DFT results

Na2PdCl4 in P4/m
functional: GGA-PBEsol
net magnetic moment: 0.00 μB/atom

Cs$_{2}$O in No. 164
functional: HSE06+D3
net magnetic moment: 0.00 μB/atom

LaRhH$_{3}$ in No. 63
functional: r²SCAN
net magnetic moment: 0.00 μB/atom

NaHfS2 in R-3m
functional: r²SCAN
net magnetic moment: 0.00 μB/atom

KMg$_{4}$BiAs$_{2}$ in No. 99
functional: r²SCAN
net magnetic moment: 0.00 μB/atom

Th$_{7}$P$_{8}$ in No. 225
functional: r²SCAN
net magnetic moment: 0.00 μB/atom

AlB$_{2}$P$_{3}$O$_{12}$ in No. 9
functional: r2SCAN+rVV10
net magnetic moment: 0.00 μB/atom

Li$_{2}$ThN$_{2}$ in No. 147
functional: r²SCAN
net magnetic moment: 0.00 μB/atom

VRe in No. 221
functional: r²SCAN
net magnetic moment: 0.00 μB/atom

LuIr$_{2}$Be$_{2}$ in No. 139
functional: GGA-PBEsol
net magnetic moment: 0.00 μB/atom

rhombohedral Bi$_{2}$Te$_{3}$ in No. 166
functional: r2SCAN+D4
net magnetic moment: 0.00 μB/atom

Ca$_{3}$PbSe in No. 221
functional: r2SCAN+rVV10
net magnetic moment: 0.00 μB/atom